DFT results

Calculations on PtY<sub>4</sub>AsSe<sub>2</sub> (P2/m, no. 10) with r2SCAN yield a ρλ product along the least favorable axis of 33.3 ×10⁻¹⁶ Ω m². Calculations on Cu<sub>2</sub>NaCs<sub>3</sub>Cl<sub>6</sub> (P-3m1, no. 164) with r²SCAN with spin–orbit coupling yield a valence-band spin splitting of 0.00 meV, a valence-band spin-splitting coefficient α of 0.00 eV Å, a SOC-induced conduction-band spin splitting of 0.00 meV and a spin-splitting parameter α of the conduction band of 0.00 eV Å. With r2SCAN, we obtain for Al<sub>2</sub>PdIr<sub>2</sub>CrTi<sub>2</sub> (P-4m2, no. 115) a Ti 3d partial density of states at the Fermi level per eV per Ti atom of 0.48, a Cr 3d partial density of states at the Fermi level per eV per Cr atom of 1.04, an Ir 5d partial density of states at the Fermi level per eV per Ir atom of 0.30, a Pd 4d partial density of states at the Fermi level per eV per Pd atom of 0.31 and an Al 3p partial density of states at the Fermi level per eV per Al atom of 0.14. Calculations on BiAu<sub>2</sub>Y<sub>5</sub> (I4/mcm, no. 140) with r2SCAN yield a dip position in the reflection spectrum of 400 nm and a dip reflectance of 35 %. With r2SCAN, we obtain for RuFeMg<sub>2</sub>P<sub>2</sub> (Ibam, no. 72) a magnetic moment of 0.0 μB per atom. With r2SCAN, we obtain for Ir<sub>2</sub>MnZr<sub>3</sub> (P4/mmm, no. 123) a 4d orbital population per Zr atom (occupied states) of 3.0, a centroid of the occupied Zr 4d PDOS (E<sub>F</sub> = 0) of -2.82 eV, a 3d orbital population per Mn atom (occupied states) of 5.6, a centroid of the occupied Mn 3d PDOS (E<sub>F</sub> = 0) of -2.54 eV, a 5d orbital population per Ir atom (occupied states) of 8.0 and a centroid of the occupied Ir 5d PDOS (E<sub>F</sub> = 0) of -3.47 eV. With r2SCAN, we obtain for UMn<sub>3</sub>Na<sub>4</sub>Se<sub>8</sub> (R-3m, no. 166) a calculated E<sub>g</sub> (with SOC) of 0.00 eV. With r²SCAN+U, we obtain for SrCoCmO<sub>4</sub> (I4mm, no. 107) an average Bader volume per Sr atom of 15.2 Å^3, an average Bader volume per Co atom of 7.0 Å^3, a mean atomic basin volume of curium from Bader analysis of 16.8 Å^3 and an average Bader volume per O atom of 11.8 Å^3.